DFT results

single gas-phase pair of neutral C and P atoms, lowest electronic state found, relative to the separate atoms; scalar-relativistic r2SCAN (remark: not checked against measurements); interaction energy ΔE$_{int}$ at 0.7 Å 96.05 eV; interaction energy ΔE$_{int}$ at 0.8 Å 61.58 eV; interaction energy ΔE$_{int}$ at 0.9 Å 36.23 eV; interaction energy ΔE$_{int}$ at 1 Å 18.89 eV; interaction energy ΔE$_{int}$ at 1.1 Å 7.798 eV; interaction energy ΔE$_{int}$ at 1.2 Å 1.089 eV
an extra Mo atom in amorphous Ta2O5, charge 0, mean over cells; DD-PBE0 on r2SCAN geometries (remark: not checked against measurements; a learned potential made the glass; charge or spin leaves the guest in some cells; a saddle is unconfirmed; an electronic state is unsure); E$_{m}$ (10 Å, from lowest-energy site) 2.11 eV
the gas-phase reaction CrO → Cr + O; a collision-limit estimate on PBE0-D3(BJ) (remark: not checked against measurements); log10 of the upper limit to the high-pressure-limit rate constant (s⁻¹) at 200 °C -29.1; log10 of the upper limit to the high-pressure-limit rate constant (s⁻¹) at 300 °C -21.4; log10 of the upper limit to the high-pressure-limit rate constant (s⁻¹) at 400 °C -16.0
gas-phase reaction Ru(EtCp)Me(CO)2 + H2 → Ru(EtCp)H(CO)2 + CH4; transition-state theory on PBE0-D3(BJ) (remark: not checked against measurements; oxidative addition wasn't searched); log10 of the rate per molecule in s⁻¹ at a co-reactant partial pressure of 100 Pa and 200 °C -15.9; log10 of the rate per molecule in s⁻¹ at a co-reactant partial pressure of 100 Pa and 300 °C -12.3; log10 of the rate per molecule in s⁻¹ at a co-reactant partial pressure of 100 Pa and 400 °C -9.8
low-cristobalite SiO$_{2}$(101) with 4.9 single silanol groups per square nanometre, reaction O-GaEt2* → O-GaHEt* + CH2=CH2 (β-hydride elimination; following O-H* + GaEt3 → O-GaEt2* + C2H6; the grafted Ga is bonded to one O and one OH of the surface), 1.63 nm² cell; transition-state theory on RPBE//r2SCAN+rVV10 (remark: not checked against measurements); log10[k(100 °C)/s⁻¹] -9.4; log10[k(200 °C)/s⁻¹] -4.6; log10[k(300 °C)/s⁻¹] -1.5; log10[k(400 °C)/s⁻¹] 0.7
non-polar orthorhombic (Pbcn) HfO2 with Er on 6.25% of the cation sites and compensating vacancies on 1.56% of the O sites, stress-free, one quasi-random Hf30Er2O63 cell; PBEsol (remark: not checked against measurements; 4f levels left out); calculated VBM–CBM gap (counting any defect levels) 3.55 eV
amorphous Si$_{2}$N$_{2}$O surface terminated with 1.7 NH$_{2}$, 3.4 OH and 3.4 NH groups per nm², reaction O-H* + Ge2H6 → O-GeH2(GeH3)* + H2, 1.18 nm² cell; optB88-vdW//r2SCAN+rVV10 (remark: not checked against measurements; its edge-sharing tetrahedra may be unusually reactive; one patch of a glass that a learned potential made; the slab has a lower form); ΔE$_{rxn}$ (separated reactants → adsorbed products) -0.43 eV; overall energy change of reaction from isolated reactants to isolated products -0.36 eV; net reaction energy with reactants and products at infinite separation and the surface annealed -0.45 eV; desorption energy E$_{des}$ of the gas-phase product 0.08 eV
(100) slab in vacuum with 8 cation layers cleaved from bulk rock-salt MgO (space group Fm-3m), 2×2 cell, with 1 NH3 taken up on each face per 35 Å² cell; one-shot HSE06 on r2SCAN+rVV10 orbitals and geometries (remark: not checked against measurements; sensitive to the arrangement of H; the k-mesh can miss a band edge); mean electron affinity χ of the two faces, referenced to the bulk conduction band minimum -1.86 eV
one Mn atom on suspended graphene with a V2 defect whose 4 dangling-bond atoms are exchanged alternately for N and O; RPBE on r2SCAN+rVV10 geometries (remark: not checked against measurements; leaving the opening costs more); penetration barrier through the sheet from the landing site 0.31 eV
CH3C(CH2)NH2 adsorbed on Co(0001); detailed balance with unit sticking on r2SCAN+rVV10//rev-vdW-DF2 (remark: the same calculation in rev-vdW-DF2 missed its lab check on binding energies); log10 k$_{des}$(200 °C) in s⁻¹ 1.5; log10 k$_{des}$(300 °C) in s⁻¹ 4.5; log10 k$_{des}$(400 °C) in s⁻¹ 6.5
hydroxylated anatase TiO2(001), with 4.7 terminal OH per nm², surface O atom (bonded to Ti; accepting an H bond from N, accepting an H bond from O; 0.2 Å below the adsorbate-free surface's top heavy atom) beside reacted SiMe2(NMe2)2 (turned into C6H19N2Si (with H from the slab, with no bond to the surface)), coverage 0.78 per nm²; r2SCAN+rVV10 (remark: the real surface's full reconstruction is left out; other products may be lower); O–Ti bond length 1.71 Å; accepted H-bond length (H···acceptor, O donor) 1.50 Å; accepted H-bond length (H···acceptor, N donor) 1.52 Å
solid Ni(C6H14PSe2)2 (C6H14PSe2 has SMILES CC(C)P(=[Se])([Se-])C(C)C), molecular crystal, space group P21/c, 2 formula units per primitive cell; rev-vdW-DF2; mean distance between bonded nickel and selenium atoms 2.359 Å; shortest intermolecular hydrogen–hydrogen contact distance 2.15 Å; intermolecular d$_{min}$(C···H) 2.81 Å; shortest intermolecular carbon–carbon contact distance 3.48 Å
TiSi2 (space group Fddd), Cl on Si's site, with a the shortest axis and c the longest; PBEsol (remark: not checked against measurements); formation energy above that of the most favorable Cl site, at the Ti-rich extreme where the formation energy of a native defect falls to zero 0.00 eV; formation energy above that of the most favorable Cl site, at the Si-rich extreme where the formation energy of a native defect falls to zero 0.11 eV; formation energy above that of the most favorable Cl site, for chemical potentials at the middle of their allowed range 0.00 eV
the aqueous cleavage of the Ge-Ge bond of GeH2F-GeH3 (a cluster model of germanium) by HF, 3 further explicit waters, etchant at 1 mol/L, associative path; r2SCAN-D4/SMD//B3LYP-D4 (remark: this method missed its lab check; in ωB97M-V/SMD it lies below a neighboring minimum, so is no barrier from that side); relative Gibbs free energy of TS1 (Ge-F bond forming and 2 H transfers, 25 °C, separated reactants set to zero) 32.0 kJ mol⁻¹
molybdenum (100) surface, bare before adsorption, with 15.2 × 10¹⁴ Cl atoms/cm² adsorbed, removal of one surface atom as MoCl5(g), 0.79 nm² cell; r2SCAN+rVV10 (remark: not checked against measurements; a rebuilt layer, which a real surface needn't reach; an upper bound; r2SCAN+rVV10's magnetism here may be an artefact); removal energy of the most easily removed site found, with surface species providing any ligands 1.69 eV
a free-standing (110) film of 6 cation layers cut from tetragonal (P42/nmc) Hf0.5Zr0.5O2, indexed on a 3.6 × 3.6 × 5.2 Å cell, Hf and Zr in alternate planes, at +3% biaxial strain, bare, held to its symmetry; PBEsol on r2SCAN+rVV10 geometries (remark: not checked against measurements); energy of the bulk counterpart under the same strain above the strain-free bulk P21/c phase 185.8 meV per cation
gas-phase ion-pair formation e⁻ + GaH2(SiMe3) → GaH(SiMe3)⁺ + H⁻ + e⁻; CCSD(T)//ωB97X-D3(BJ) (remark: not checked against measurements); thermochemical threshold E$_{th}$(0 K) 8.50 eV
Ir(acac)(CO)2 adsorbed on Ir(111) precovered with 7.4 O per nm², 1.61 nm² cell, acac: acetylacetonate; rev-vdW-DF2; d$_{min}$(Ir_ads-Ir_surf) 2.58 Å; minimum adsorbate–surface C–Ir distance 1.98 Å; max. C-C bond length (adsorbate) 1.50 Å; Ir–O bond length in the adsorbate 2.02 Å; longest C-O bond length in the adsorbate 1.30 Å; longest Ir-C bond length in the adsorbate 2.05 Å
gaseous C3F3, name: trifluoropropargyl radical; ωB97M-V//ωB97X-D3(BJ); cation relaxation energy (E$_{relaxed}$ − E$_{neutral}$ geometry) -1.22 eV; E(anion//anion) − E(anion//neutral) -0.99 eV
α-Al$_{2}$O$_{3}$, point defect N$_{\mathrm{i}}$, charge +1, spin 1, about C1 symmetry, nucleus: O with 4 Al at 1.85 to 2.00 Å, 2.34 Å from the atom with the most spin; PBEsol on HSE06 geometries (remark: a lower, rearranged state exists; the ground state is unsure); ¹⁷O A$_{iso}$ -7.07 MHz; anisotropic part b of the ¹⁷O hyperfine interaction (A∥ = a$_{iso}$ + 2b) -4.69 MHz; electric quadrupole interaction constant eQV_zz/h of O-17 1.83 MHz; local spin population from Voronoi analysis 0.054 electrons
vapor-phase ligand metathesis of SiBr$_{4}$ with BH$_{3}$ giving SiHBr$_{3}$ and BH$_{2}$Br; r2SCAN-D4//ωB97X-D3(BJ) (remark: not checked against measurements); enthalpy of activation at 298 K (singlet pathway, from separated reactants) 40.0 kJ mol⁻¹
bare Cu(111), reaction benzaldehyde → C7H5O* + H* (by C-H scission), 0.88 nm² cell; optB88-vdW//r2SCAN+rVV10 (remark: r2SCAN+rVV10 missed its lab check on barriers); transition-state energy relative to the adsorbed state 0.73 eV; energy of the transition state with respect to the separated reactants 0.34 eV
SiGe (F-43m) with Ga on 6.25% of the Ge sites (1.5×10²¹ cm⁻³), ordered alloy, periodic array of neutral dopants, at the undoped r2SCAN lattice, no spin-orbit coupling; LAK on r2SCAN geometries (remark: the same calculation in HSE06 missed its lab check); m$_{opt}$ (pristine host, rigid-band model, equal hole density) 0.363 mₑ; unscreened Drude plasma frequency of the pure host with equivalent rigid-band hole doping 2.36 eV
YVB$_{4}$ (space group #55), r2SCAN structure, axes c < a < b; PBEsol; areal ballistic conductance for transport normal to the (001) plane 0.206 ×10¹⁵ S/m²; areal ballistic conductance for transport normal to the (100) plane 0.131 ×10¹⁵ S/m²; areal ballistic conductance for transport normal to the (010) plane 0.183 ×10¹⁵ S/m²; areal ballistic conductance for transport normal to the (110) plane 0.149 ×10¹⁵ S/m²; areal ballistic conductance for transport normal to the (101) plane 0.193 ×10¹⁵ S/m²; areal ballistic conductance for transport normal to the (011) plane 0.207 ×10¹⁵ S/m²